[DFT (r2SCAN)] HfRhCuSn (F-43m, cubic): states at the Fermi level per eV per atom of its element (Hf 5d) = 0.42, states at the Fermi level per eV per atom of its element (Rh 4d) = 0.27, states at the Fermi level per eV per atom of its element (Cu 3d) = 0.079, states at the Fermi level per eV per atom of its element (Sn 5s) = 0.007, states at the Fermi level per eV per atom of its element (Sn 5p) = 0.10